{"formula": "ZnBr2", "case": "sheet", "xc": "r²SCAN", "mean in-plane stiffness (2D Young's modulus) [N/m]": 32.67}
{"formula": "InTe", "case": "nanosheet", "xc": "LDA", "mean in-plane stiffness (2D Young's modulus) [N/m]": 45.11}
{"formula": "SnTiTeS₃", "case": "nanosheet", "xc": "PBEsol", "remark": "doubtful: differences from other cells or methods may come from unequal k-meshes, smearings or other settings", "mean in-plane stiffness (2D Young's modulus) [N/m]": 57.87}
{"formula": "BiOCl", "case": "nanosheet", "xc": "SevenNet-0 (machine-learned potential)", "mean in-plane stiffness (2D Young's modulus) [N/m]": 74.06}
{"formula": "ThNI", "case": "nanosheet", "xc": "r²SCAN", "mean in-plane stiffness (2D Young's modulus) [N/m]": 128.4}
{"formula": "ZnI₂", "case": "nanosheet", "xc": "vdW-DF-C09", "mean in-plane stiffness (2D Young's modulus) [N/m]": 39.79}
{"formula": "HgSnSe₂", "case": "nanosheet", "xc": "PBEsol+D3(BJ)", "mean in-plane stiffness (2D Young's modulus) [N/m]": 24.59}
{"formula": "CdI₂", "case": "nanosheet", "xc": "PET-MAD-S 1.6 (machine-learned potential)", "mean in-plane stiffness (2D Young's modulus) [N/m]": 22.83}
{"formula": "NpSeO₅", "case": "nanosheet", "xc": "MACE-MPA-0+D3(BJ) (machine-learned potential)", "mean in-plane stiffness (2D Young's modulus) [N/m]": 23.24}